Simulation summary

compound, symmetry, case, theory, remark, calculated band gap [eV], expt.
In3Al2Ga2N2As5, #8, -, r2SCAN+D3(BJ)-ATM, -, 0.0, -
D022-type Ni3Al, -, -, PBEsol, -, 0.0, "Ni3Al (Cu3Au type, Pm-3m): band gap = 0 eV (a metal, no gap)"
Ru3Pd3Al5Sn, #35, "+1% biaxial strain in (001), no Poisson relaxation", PBEsol, -, 0.0, -
SrCo2GeP, #42, I4mm ordering, N12, -, 0.0, -
Sr2CoN2O8, #12, -, PBEsol, doubtful: the gap is so narrow that the bands may be crossed or inverted, 0.1, -
Ta3SBr7, #8, under uniaxial strain of -1.5% in the [010] direction, r2SCAN+D3(BJ), -, 1.0, -
Na5AgAs2S8, #6, "uniaxially strained by +1.5% along [010], zero transverse strain", PBEsol, -, 1.5, -
MgHfTe2, #194, -, HSE06, -, 0.0, -
MgVN2, #166, ferromagnetic, HSE06, doubtful, 0.6, -
P2OS2, #12, -, LDA, -, 1.1, -
Ti2Ni4CdGa, #123, lattice parameters set to Ti2Ni4InGa values, MS1, -, 0.0, -
HfTaTeSSe2, #6, "biaxial ε∥ = -1.2%, (001) plane", HSE06, -, 0.0, -